Computed values

baddeleyite-type hafnium oxide, nearest-neighbor Sn_Hf–Oᵢ pair | r²SCAN | binding energy (positive if they attract) (Sn_Hf(0) + O_i(+2) → Sn_Hf–O_i(+2)) 0.11 eV | binding energy (positive if they attract) (Sn_Hf(0) + O_i(+1) → Sn_Hf–O_i(+1)) 0.07 eV | binding energy (positive if they attract) (Sn_Hf(0) + O_i(0) → Sn_Hf–O_i(0)) -0.01 eV | binding energy (positive if they attract) (Sn_Hf(0) + O_i(-2) → Sn_Hf–O_i(-2)) 0.06 eV
Mg₂Ga intermetallic (P-62c), (10-10) surface plane, terminated by Mg over Mg and 2 Ga | r²SCAN | work function 3.9 eV